formula, system, theory, remark, harmonic wavenumber [cm-1]
α-quartz SiO2(10-10) with 7.6 vicinal silanols per nm², "band of the O-H stretch of hydrogen-bonded OH bonded to Si (the lower in wavenumber of 2 such; one mode per cell) at the reacting site after the step O-H* + HfCl4 → O-HfCl3* + HCl, 1.3 nm² cell", PBEsol, such values missed their lab check in r2SCAN+rVV10; the product may have lower forms, 3148